Calculated properties

When AlN (P63mc) is measured, the ionisation energy is 9.5 eV (air-exposed epitaxial film, unchanged after sputter and anneal, synchrotron ARUPS). The (001) surface of AlN [Fm-3m] (10.1 Å film) was studied in PBEsol, where its ionisation energy equals 4.8 eV.
the GeSi2N4 (010) surface [P2_1/m, #11] (d_slab = 4.4 Å) was studied in optB88-vdW, where its ionisation energy equals 6.0 eV.
Within PBE+D4, the (101) surface of Bi2O2Te (bismuth oxytelluride) [I4/mmm, #139] (d_slab = 11.5 Å) is found to have an ionisation energy of 4.0 eV.
the ordered Mg0.5Zn0.5Se (11-20) surface [R3m, #160] (d_slab = 8.2 Å) was studied in PBEsol, where its ionisation energy equals 6.0 eV.
Within WC, the (11-20) surface of Ge3SSeTe [P3m1] (7.9 Å film) is found to have an ionisation energy of 4.7 eV.
the Pb3S2Se (10-10) surface [P-3m1, #164] (d_slab = 11.0 Å) was studied in RPBE, where its ionisation energy equals 4.7 eV.
An atomically thin sheet of AlGa3Te2SeS was studied in PBE0@PBE (remark: doubtful), where its ionisation energy equals 6.2 eV.
As measured, Te (P3121) has an ionisation energy of 4.9 eV (photoemission threshold). the t-tellurium (0001) surface (d_slab = 11.9 Å) was studied in LDA, where its ionisation energy equals 5.4 eV.
Within r2SCAN, an atomically thin sheet of WSSe [P-3m1, #164] (2 ML) is found to have an ionisation energy of 5.8 eV.
An atomically thin sheet of CdCl2 (cadmium chloride) [R-3m, #166] (3 ML) was studied in PBE+D3(BJ), where its ionisation energy equals 8.0 eV.
An atomically thin sheet of ordered SiAs0.5P0.5 was studied in r2SCAN, where its ionisation energy equals 5.9 eV.
Within HSE06@PBE, the (11-20) surface of ferroelectric LiNbO3 [R3c] (7.8 Å film) is found to have an ionisation energy of 8.3 eV.
Within r2SCAN, the (11-20) surface of Li2SnN2 [P-3m1] (4.9 Å film) is found to have an ionisation energy of 4.4 eV.
The (010) surface of GeSc2SeTe3 [Imm2] (8.7 Å film) was studied in r2SCAN, where its ionisation energy equals 4.6 eV.
Within PBEsol, the ordered PbS0.5Se0.5 (100) surface [Pmn2_1, #31] (d_slab = 8.6 Å) is found to have an ionisation energy of 4.5 eV.
the zinc-blende Si0.5Ge0.5 (110) surface [F-43m, #216] (H-terminated 5.9 Å slab) was studied in PBEsol, where its ionisation energy equals 4.7 eV.